Simulation summary

- m-ZrO2, V_O-Sr_Zr, charge -1, spin 1/2, on the O site with 3 Zr at a mean 2.09 Å, about C1 symmetry, nucleus: Zr with 6 O at 2.00 to 2.28 Å, 3.59 Å from the atom with the most spin: r²SCAN on HSE06 geometries (remark: not checked against measurements; the sign means little, as η is near 1) ⁹¹Zr quadrupole coupling constant CQ -48.3 MHz
- HfZrO4 [Pc, No. 7], La_Hf-Ga_Hf, polar orthorhombic phase, Hf and Zr in alternate (001) planes, charge -1, spin 1/2, about C1 symmetry, nucleus: Zr with 7 O at 2.05 to 2.32 Å, 2.15 Å from the atom with the most spin: DFT-HSE06 (remark: this charge is never the stable one) ⁹¹Zr quadrupole coupling constant CQ 26.6 MHz, asymmetry of the EFG tensor 0.67, spin density integrated over the atom's Voronoi cell 0.006 electrons, atomic s spin population ρs (PAW sphere) 0.001 electrons, spin-up minus spin-down p occupation in the atom's PAW sphere 0.002 electrons, atomic d spin population ρd (PAW sphere) 0.001 electrons